DFT results

r2SCAN with hybrid band edges predicts that amorphous Hf2La2O7 on a Si3Ge substrate (remark: a learned potential made the glass; this method failed its lab check) has an electron barrier of 1.914 eV and a hole barrier of 2.938 eV.

r2SCAN+rVV10 with HSE06 band edges predicts that cubic LaTe(100)/tetragonal Cu2ZnGeSe4(001) (remark: this method failed a lab check: a barrier's change between two metals on one substrate) has an electron barrier of 0.31 eV and a hole barrier of 0.48 eV.

r2SCAN with HSE06 band edges predicts that VN on GaP(001) (remark: this method failed a lab check: a barrier's change between two contacts on one III–V crystal; this method failed a lab check: a barrier's change between two nitrides or other such compounds on Si or Ge) has an electron barrier of 1.35 eV and a hole barrier of 0.89 eV.

r2SCAN+rVV10 with HSE06 band edges gives the Os(0001)–BN(0001) (layered boron nitride type) interface an electron barrier of 3.63 eV.